Y2GeCl2 (R-3m) by r2SCAN+D3(BJ) -> heat of formation -2.0 eV atom⁻¹
IrSbSe (#14) by PET-MAD-S 1.6 (machine-learned potential) -> heat of formation -0.5 eV atom⁻¹
LuGaO3 (#194) by DFT (PBEsol) -> heat of formation -2.8 eV atom⁻¹
MnCoAs3 (#65) by PET-OMat-S (machine-learned potential) (remark: doubtful: it includes the strain energy of another functional's geometry) -> heat of formation -0.1 eV atom⁻¹
Sc3ZrNi2 (#123) by SOGGA11 -> heat of formation -0.3 eV atom⁻¹
AlSBr (#156) by RPA@r2SCAN -> heat of formation -1.4 eV atom⁻¹
V2P (#62) by hybrid DFT (HSE06) (remark: doubtful: it includes the strain energy of another functional's geometry) -> heat of formation -1.0 eV atom⁻¹
V2TiReS8 (#38) by rVV10 -> heat of formation -1.0 eV atom⁻¹
RuFeCoGa (#216) by DFT (PBEsol) -> heat of formation -0.2 eV atom⁻¹
ScTiRu6B (#131) by DFT (r2SCAN) -> heat of formation -0.3 eV atom⁻¹
Zr2Ru3Ni (#166) by SevenNet-l3i5 (machine-learned potential) -> heat of formation -0.4 eV atom⁻¹
Sc2AgGa2 (#127) by DFT (LDA) (remark: doubtful: it includes the strain energy of another functional's geometry) -> heat of formation -0.6 eV atom⁻¹
C12H18Cd2Cl4N6Se2 (#2) by DFT (LDA) (remark: doubtful: it includes the strain energy of another functional's geometry) -> heat of formation -0.3 eV atom⁻¹
TaRh2B4 (#71) by DFT (PBEsol) -> heat of formation -0.6 eV atom⁻¹
Cd4HgS2Te3 (#8) by hybrid DFT (HSE06) -> heat of formation -0.5 eV atom⁻¹
La2OsRu2Ni (#12) by RPA@r2SCAN -> heat of formation -0.1 eV atom⁻¹